Sc4In3Ge [#25]
functional: r²SCAN
wavelength (dip in reflectance): 660 nm
reflectance (dip in reflectance): 43 %

TlCoInCl6 [#5]
functional: r²SCAN+U+rVV10
electrons per atom (filled shells, Tl 6s): 2.0
band centre from the valence band top (filled shells, Tl 6s): -2.78 eV
electrons per atom (filled shells, Tl 6p): 0.7
electrons per atom (filled shells, Co 3d): 7.2
band centre from the valence band top (filled shells, Co 3d): -3.14 eV
electrons per atom (filled shells, In 5s): 0.8